Task: estimate the LDA result for WSnSe$_4$ in P3m1.
Answer: density of states within about 0.2 eV of the Fermi energy 0.259 states/eV per atom

Q: What does rev-vdW-DF2 give for PbSiGe$_2$ in Pmm2 (remark: doubtful)?
A: The density of states within about 0.2 eV of the Fermi energy is 0.105 states/eV per atom.

Q: What does GGA-PBE give for Au$_4$Cu in R$\bar{3}$m?
A: The density of states within about 0.2 eV of the Fermi energy is 0.297 states/eV per atom.

Task: estimate the WC result for RuNi in P4/mmm (on the lattice of RuIr).
Answer: density of states within about 0.2 eV of the Fermi energy 1.741 states/eV per atom, average v$_F$ 3.001 10⁵ m/s and highest spin moment of any atom 0.000 Bohr magnetons

Q: What does WC give for SnSi$_2$Ge$_3$ in P3m1?
A: The density of states within about 0.2 eV of the Fermi energy is 0.052 states/eV per atom.

Task: estimate the AM05 result for PtNiAl$_2$ in Pmn2$_1$.
Answer: density of states within about 0.2 eV of the Fermi energy 0.351 states/eV per atom

Task: estimate the WC result for full-Heusler VFe$_2$Sn (remark: not the ground state).
Answer: density of states within about 0.2 eV of the Fermi energy 1.066 states/eV per atom, average v$_F$ 1.446 10⁵ m/s, spin polarisation of the electronic states near the Fermi level 67.94 % and highest spin moment of any atom 0.679 Bohr magnetons

Q: What does LAK give for NiAl$_3$ in R$\bar{3}$m?
A: The density of states within about 0.2 eV of the Fermi energy is 0.251 states/eV per atom and the average v$_F$ is 7.539 10⁵ m/s.

Task: estimate the LDA result for Sc$_3$RuC$_4$ in Immm.
Answer: density of states within about 0.2 eV of the Fermi energy 0.362 states/eV per atom

Q: What does GFN1-xTB (tight binding) give for TiS in P-6m2 (+2% uniaxial strain along [0001], other dimensions held)?
A: The density of states within about 0.2 eV of the Fermi energy is 2.085 states/eV per atom, the average v$_F$ is 0.616 10⁵ m/s, the E$_{strain}$ is 4.106 meV/atom and the tension-positive uniaxial stress is 3.565 GPa.

Task: estimate the WC+SOC result for Pt.
Answer: density of states within about 0.2 eV of the Fermi energy 1.665 states/eV per atom and average v$_F$ 3.829 10⁵ m/s

Task: estimate the LAK result for Pb$_2$Si in Imm2 (+1.5% uniaxial strain along [100]).
Answer: density of states within about 0.2 eV of the Fermi energy 0.194 states/eV per atom, E$_{strain}$ 0.766 meV/atom and tension-positive uniaxial stress 0.546 GPa

Task: estimate the MS2 result for Sn2SSe3 in P3m1 (on the lattice of W2SSe3).
Answer: density of states within about 0.2 eV of the Fermi energy 0.497 states/eV per atom

Q: What does PW91 give for TiMoN$_2$ in P$\bar{3}$m1 (+3% uniaxial strain along [1-100])?
A: The density of states within about 0.2 eV of the Fermi energy is 0.338 states/eV per atom and the average v$_F$ is 3.247 10⁵ m/s.

Q: What does GGA-PBE give for MnN in Fm$\bar{3}$m (remark: not the ground state)?
A: The density of states within about 0.2 eV of the Fermi energy is 0.658 states/eV per atom, the average v$_F$ is 4.985 10⁵ m/s, the spin polarisation of the electronic states near the Fermi level is -2.97 %, the highest spin moment of any atom is 2.770 Bohr magnetons and the relative energy vs. the wurtzite polymorph is -0.66 meV/atom.
Experiment gives MnN (θ, tetragonally distorted rocksalt, I4/mmm) an ordered moment of 3.3 μB (for Mn, 298 K, neutron powder diffraction).

Task: estimate the r²SCAN result for LaPt in Cmcm (on the lattice of LaAu).
Answer: density of states within about 0.2 eV of the Fermi energy 0.743 states/eV per atom and average v$_F$ 5.418 10⁵ m/s

Q: What does LDA give for PtIrGe in F$\bar{4}$3m?
A: The density of states within about 0.2 eV of the Fermi energy is 0.315 states/eV per atom and the average v$_F$ is 9.750 10⁵ m/s.

Q: What does GGA-PBEsol give for NbCo$_2$Ge in Fm$\bar{3}$m (at 8 GPa)?
A: The density of states within about 0.2 eV of the Fermi energy is 1.149 states/eV per atom, the average v$_F$ is 1.698 10⁵ m/s, the spin polarisation of the electronic states near the Fermi level is -61.13 % and the highest spin moment of any atom is 0.739 Bohr magnetons.

Q: What does GGA-PBEsol give for BaTaPO$_2$ in P4/mmm?
A: The density of states within about 0.2 eV of the Fermi energy is 0.210 states/eV per atom, the polycrystalline shear modulus in the Voigt-Reuss-Hill approximation is 81.75 GPa, the VRH Young's modulus is 205.7 GPa, the C$_{11}$ is 286.1 GPa, the C$_{12}$ is 136.2 GPa and the C$_{13}$ is 44.11 GPa.

Q: What does GGA-PBE give for ZnNiPCl in I$\bar{4}$m2?
A: The density of states within about 0.2 eV of the Fermi energy is 0.569 states/eV per atom.

Task: estimate the r²SCAN result for ordered Sn$_{0.25}$Ge$_{0.75}$ in P$\bar{4}$m2 (+2% biaxial strain in the (100) plane).
Answer: density of states within about 0.2 eV of the Fermi energy 0.040 states/eV per atom, E$_{strain}$ 8.382 meV/atom and mean in-plane normal stress in the tension-positive convention 2.583 GPa

Q: What does r²SCAN give for PtNi3Si4 in P4/mmm?
A: The density of states within about 0.2 eV of the Fermi energy is 0.253 states/eV per atom.

Task: estimate the r²SCAN result for ordered PdNiSi$_{0.5}$Ge$_{1.5}$ in Pm (+1% biaxial strain in the (001) plane).
Answer: density of states within about 0.2 eV of the Fermi energy 0.295 states/eV per atom

Q: What does PBE+rVV10L give for La$_2$ScTa in Pmm2?
A: The density of states within about 0.2 eV of the Fermi energy is 1.248 states/eV per atom and the average v$_F$ is 2.523 10⁵ m/s.

Task: estimate the LDA result for SnWTe$_4$ in P$\bar{6}$m2.
Answer: density of states within about 0.2 eV of the Fermi energy 0.394 states/eV per atom

Task: estimate the LDA result for W$_2$Ta in Fmmm (on the lattice of W2Mo).
Answer: density of states within about 0.2 eV of the Fermi energy 0.423 states/eV per atom and average v$_F$ 8.492 10⁵ m/s

Task: estimate the GGA-PBEsol result for WMoN in Imma (+4.5% shear strain between [100] and [001]).
Answer: density of states within about 0.2 eV of the Fermi energy 0.503 states/eV per atom, E$_{strain}$ 10.33 meV/atom and shear stress τ 6.109 GPa

Task: estimate the revTPSS result for Pt$_2$AgCu$_5$ in Cmmm.
Answer: density of states within about 0.2 eV of the Fermi energy 0.371 states/eV per atom

Q: What does PW91 give for Pt$_6$GeSi$_2$ in P$\bar{6}$2m (+2% biaxial strain in the (0001) plane, other dimensions held)?
A: The density of states within about 0.2 eV of the Fermi energy is 0.223 states/eV per atom.

Task: estimate the AM05 result for V$_3$Mn$_3$Sn$_2$ in Pm (at 2.5 GPa).
Answer: density of states within about 0.2 eV of the Fermi energy 0.848 states/eV per atom, spin polarisation of the electronic states near the Fermi level 5.29 % and highest spin moment of any atom 1.591 Bohr magnetons

Task: estimate the AM05 result for B2 TiRu.
Answer: density of states within about 0.2 eV of the Fermi energy 0.269 states/eV per atom, average v$_F$ 6.332 10⁵ m/s, unscreened plasma energy averaged over polarisation directions 4.688 eV and orientationally averaged ρλ figure of merit 15.74 10⁻¹⁶ Ω m²

Task: estimate the rev-vdW-DF2 result for Ni$_3$Ag$_3$Sn$_2$ in P4mm (at 10 GPa).
Answer: density of states within about 0.2 eV of the Fermi energy 0.432 states/eV per atom